First-principles data

Crystal  Case  Theory  Remark  Ni 2p3/2 chemical shift referenced to the substrate's own Ni 2p3/2 line [eV]
clean NiSi(010) (Pnma setting, b the shortest axis)  surface Ni atom (bonded to 4 Si, and to Cl and Ta of the adsorbate; 0.4 Å above the adsorbate-free surface's top heavy atom) beside reacted TaCl5 (split into Cl3Ta (on Ni and Si) and 2 × Cl (on Si)), at a coverage of 0.89/nm²  RPBE ΔSCF on r2SCAN+rVV10 geometries  its lab check passed, but had no case like this; the thin slab distorts; the surface is metastable, as it has a lower form; other products may be lower  -0.76